Calculated properties

With r²SCAN, we obtain for hexagonal Ca2PtZn2P3 [#194] an intermediate plasma frequency ω_p normalized to the smallest ω_p of 13.5. Calculations on rhombohedral CsHo2Te3 [#160] with r²SCAN yield an intermediate plasma frequency ω_p normalized to the smallest ω_p of 11.2.